Simulation summary

* orthorhombic CoP: HSE06+D3 net magnetic moment μ 0.16 μB per atom
* gadolinium rhodium silicide (GdRh2Si2) in I4/mmm, no. 139: RPBE (remark: in its own antiferromagnetic order) net magnetic moment μ 0.00 μB per atom